rutile RuO2; HSEsol; spin moment per Ru atom: 1.02 Bohr magnetons